Task: estimate the r²SCAN with HSE06 band edges result for a thulium-for-calcium substitution in PbSb2O6-type calcium metaantimonate in P-31m, #162 (remark: further charges may be stable).
Answer: unpaired electron count excluding 4f shells at charge +1 0.00 and unpaired electron count excluding 4f shells at charge 0 1

Task: estimate the r²SCAN+rVV10 with HSE06 band edges result for a praseodymium-for-cadmium substitution in CsNiCl3-type cesium cadmium tribromide.
Answer: unpaired electron count excluding 4f shells at charge +1 0.00, unpaired electron count excluding 4f shells at charge 0 1 and unpaired electron count excluding 4f shells at charge -1 0.00

Q: What does r²SCAN with HSE06 band edges give for a gadolinium-for-hafnium substitution in Hf<sub>3</sub>TiO<sub>8</sub> in P-1, #2 (atomic position 2i: 0.22, 0.29, 0.48)?
A: The unpaired electron count excluding 4f shells at charge 0 is 1 and the unpaired electron count excluding 4f shells at charge -1 is 0.00.

Q: What does r²SCAN with HSE06 band edges give for a thulium-for-calcium substitution in Ca<sub>5</sub>Si<sub>2</sub>N<sub>6</sub> in C2/m, #12 (atomic position 4i: 0.09, 0, 0.71) (remark: further charges may be stable)?
A: The unpaired electron count excluding 4f shells at charge +1 is 0.00 and the unpaired electron count excluding 4f shells at charge 0 is 1.

Q: What does r²SCAN with HSE06 band edges give for a zirconium-for-praseodymium substitution in LiPrO<sub>2</sub> in P2<sub>1</sub>/c, #14 (remark: further charges may be stable)?
A: The unpaired electron count excluding 4f shells at charge +1 is 0.00 and the unpaired electron count excluding 4f shells at charge 0 is 1.

Q: What does r²SCAN with HSE06 band edges give for a promethium-for-lead substitution in Pb<sub>2</sub>(BO<sub>3</sub>)Br in P321, #150?
A: The unpaired electron count excluding 4f shells at charge +1 is 0.00, the unpaired electron count excluding 4f shells at charge 0 is 1 and the unpaired electron count excluding 4f shells at charge -1 is 0.00.

Task: estimate the r²SCAN with HSE06 band edges result for interstitial Tm in Tm3B5O12 in Pmna.
Answer: unpaired electron count excluding 4f shells at charge +3 0.00, unpaired electron count excluding 4f shells at charge +2 1, unpaired electron count excluding 4f shells at charge +1 2, unpaired electron count excluding 4f shells at charge 0 3 and unpaired electron count excluding 4f shells at charge -1 2

Task: estimate the r²SCAN+rVV10 with HSE06 band edges result for Co on Dy's site in KDyS2 in R-3m (remark: further charges may be stable).
Answer: unpaired electron count excluding 4f shells at charge +3 5, unpaired electron count excluding 4f shells at charge +1 1, unpaired electron count excluding 4f shells at charge -1 3 and unpaired electron count excluding 4f shells at charge -2 2

Q: What does r²SCAN with HSE06 band edges give for Nd on Zn's site in chalcopyrite ZnSiAs2 in I-42d?
A: The unpaired electron count excluding 4f shells at charge +1 is 0.00, the unpaired electron count excluding 4f shells at charge 0 is 1 and the unpaired electron count excluding 4f shells at charge -1 is 0.00.

Task: estimate the r²SCAN+rVV10 with HSE06 band edges result for a praseodymium-for-potassium substitution in K<sub>2</sub>Mg<sub>2</sub>AsP in P4mm, #99 (1b site (0.5, 0.5, 0.28)).
Answer: unpaired electron count excluding 4f shells at charge +2 0.00, unpaired electron count excluding 4f shells at charge +1 1 and unpaired electron count excluding 4f shells at charge 0 2

Task: estimate the r²SCAN with HSE06 band edges result for a neodymium-for-cadmium substitution in CdZnSi<sub>2</sub>P<sub>4</sub> in I-4, #82.
Answer: unpaired electron count excluding 4f shells at charge +1 0.00, unpaired electron count excluding 4f shells at charge 0 1 and unpaired electron count excluding 4f shells at charge -1 0.00

Task: estimate the r²SCAN with HSE06 band edges result for a zirconium-for-neodymium substitution in Ruddlesden–Popper NaNdTiO<sub>4</sub> in P4/nmm, #129 (remark: further charges may be stable; The perfect crystal gains by a distortion that a defect or a carrier set off in another calculation, so it is probably unstable at 0 K, and these numbers are for the undistorted form).
Answer: unpaired electron count excluding 4f shells at charge +1 0.00 and unpaired electron count excluding 4f shells at charge 0 1

Q: What does r²SCAN with HSE06 band edges give for a holmium-for-lithium substitution in pentalithium aluminate (Li<sub>5</sub>AlO<sub>4</sub>) in Pbca, #61 (on the 8c site with fractional coordinates (0.17, 0.62, 0.61)) (remark: further charges may be stable)?
A: The unpaired electron count excluding 4f shells at charge +2 is 0.00, the unpaired electron count excluding 4f shells at charge +1 is 1 and the unpaired electron count excluding 4f shells at charge 0 is 0.00.

Task: estimate the r²SCAN with HSE06 band edges result for a terbium-for-vanadium substitution in AlV<sub>3</sub>O<sub>9</sub> in C2/c, #15 (8f (0.12, 0.1, 0.18)).
Answer: unpaired electron count excluding 4f shells at charge +2 2, unpaired electron count excluding 4f shells at charge +1 1, unpaired electron count excluding 4f shells at charge 0 0.00, unpaired electron count excluding 4f shells at charge -1 1 and unpaired electron count excluding 4f shells at charge -2 0.00

Q: What does r²SCAN with HSE06 band edges give for Dy on Sn's site in Sn3GeO8 in Immm (site 2a at 0 0 0) (remark: further charges may be stable)?
A: The unpaired electron count excluding 4f shells at charge 0 is 1 and the unpaired electron count excluding 4f shells at charge -1 is 0.00.

Q: What does r²SCAN+rVV10 with HSE06 band edges give for Tm on Na's site in K3Na2SnP3 in Cmce (site 8d at 0.24 0 0)?
A: The unpaired electron count excluding 4f shells at charge +2 is 0.00 and the unpaired electron count excluding 4f shells at charge +1 is 1.